{"compound": "YInF6", "space_group": "Fm-3m, cubic", "system": "In-site Mg", "method": "DFT-HSE06", "remark": "further charges may be stable", "acceptor level (1−/0) above Ev [eV]": 1.26, "acceptor level (1−/0) below Ec [eV]": 7.04}
{"compound": "SrSe2O5", "space_group": "P-1", "system": "(010) surface, ending in O over O and O, from the bulk band edges", "method": "DFT-r2SCAN", "conduction band minimum below the vacuum level [eV]": 3.63}
{"compound": "elpasolite Cs2NaScF6", "space_group": "Fm-3m, cubic", "system": "Sc-on-Na antisite, optimal growth conditions for forming the defect", "method": "r²SCAN with HSE06 band edges", "E_form at the VBM (q = +2) [eV]": -13.17, "E_form at the VBM (q = +1) [eV]": -6.12, "E_form at the VBM (q = 0) [eV]": 2.10, "E_form at the VBM (q = -1) [eV]": 10.76, "E_form at the VBM (q = -2) [eV]": 20.50}
{"compound": "TaMnSi(10-10) slab", "space_group": "P-62m, hexagonal", "system": "top layer Ta, then Si", "method": "DFT-r2SCAN", "workfunction [eV]": 4.05}
{"compound": "TiGeTe6(4 0 -1) slab", "space_group": "C2/m, monoclinic", "system": "top layer Te, then a half layer of Te, Te, a half layer of Te and Te", "method": "r²SCAN+rVV10", "surface energy per unit area [J/m²]": 0.19}
{"compound": "YAsP4", "space_group": "P21/m", "system": "(010) surface, ending in YAs over P, from the bulk band edges", "method": "DFT-r2SCAN", "VBM depth below vacuum [eV]": 4.64}
{"compound": "tetragonal BaTiO3", "space_group": "P4mm", "system": "Co on Ba's site", "method": "r²SCAN with HSE06 band edges", "remark": "further charges may be stable; By its imaginary polar vibration the perfect crystal would distort at 0 K, and these numbers are for the undistorted form", "double donor level (1+/2+) above Ev [eV]": 0.53, "double donor level (1+/2+) below Ec [eV]": 2.78, "donor level (0/1+) above Ev [eV]": 1.88, "donor level (0/1+) below Ec [eV]": 1.43}
{"compound": "Li4SrP2", "space_group": "R-3m, rhombohedral", "system": "Li-on-Sr antisite", "method": "r²SCAN with HSE06 band edges", "acceptor level (1−/0) above Ev [eV]": 0.04, "acceptor level (1−/0) below Ec [eV]": 1.61}
{"compound": "Ba2CaAl2P4", "space_group": "C2/m", "system": "Mg on Al's site, in the growth that favours it most", "method": "r²SCAN+rVV10 with HSE06 band edges", "E_form at the VBM (q = 0) [eV]": 0.76, "E_form at the VBM (q = -1) [eV]": 0.80}
{"compound": "AgInTeS", "space_group": "Cc, monoclinic", "system": "vacancy on the In sublattice, optimal growth conditions for forming the defect", "method": "r²SCAN+rVV10 with HSE06 band edges", "remark": "further charges may be stable", "defect formation energy E^f for a mid-gap Fermi level [eV]": 2.08}
{"compound": "MnInGaF6(2-1-14) slab", "space_group": "P312, trigonal", "system": "top layer F, then MnInGaF4", "method": "r²SCAN+U", "surface energy per unit area [J/m²]": 0.25}
{"compound": "SrZn2As2", "space_group": "P-3m1", "system": "(0001) surface, ending in Zn over As", "method": "DFT-r2SCAN", "calculated band gap at the surface [eV]": 0.72}